DFT results

LuHfPd₂ in Pm / r2SCAN+SOC (remark: doubtful: it includes the strain energy of another functional's geometry) / mixing energy relative to LuPd and HfPd in the Cmcm structure 19.69 meV/atom
Lu₃HfPd₄ in Cm / r2SCAN+SOC (remark: doubtful: it includes the strain energy of another functional's geometry) / mixing energy relative to LuPd and HfPd in the Cmcm structure 11.49 meV/atom